First-principles data

At the DFT-r2SCAN level, Mg2BN2Br [#15] (under an applied pressure of 8 GPa) shows a longest distance from B to its first shell of neighbours of 1.322 Å and a change in volume of -10.80 %. According to WC, MnSnF6 [Fm-3m] (remark: not the ground state) has a largest spin moment on one atom of 4.437 μB.